DFT results

r²SCAN+rVV10 predicts that one Ne atom in a-SiO2 (passing through a ring of 7 Si and 7 O at one periodic cell's bottleneck, centred 2.26 Å from the nearest atom of the undisturbed structure, closest contact 2.43 Å between Ne of the gas and O of the glass) (remark: a learned potential made the glass) has a hop length of 4.2 Å, a maximum displacement of any glass atom between the initial and final states of the hop of 0.0 Å, a hopping barrier for that one jump from its shallower minimum, using coarser settings of 0.37 eV and a barrier height of that single hop above the lower of its two minima, at coarser numerical settings of 0.42 eV.